Computed values

formula & space group & system & method & result \\
\hline
KRbGe$_{2}$O$_{3}$ & R-3m, rhombohedral & - & GGA-PBE & calculated smallest direct gap 1.197 eV \\
ordered Sn$_{0.25}$Ge$_{0.5}$Si$_{0.25}$O$_{2}$ & Pmmm, orthorhombic & uniaxially strained by -2% along [010] & MACE-MPA-0+D3(BJ) (machine-learned potential) & volume 10 Å³/atom \\
ordered Sn$_{0.5}$Ge$_{0.5}$Bi$_{2}$S$_{4}$ & - & two-dimensional structure & GGA-PBEsol & calculated band gap 0.5 eV \\
Pb$_{3}$ZrTi$_{2}$O$_{9}$ (lead zirconium titanium oxide) & Pmm2, orthorhombic & +2% biaxial strain parallel to (001) & PBEsol0 & calculated band gap 4.1 eV \\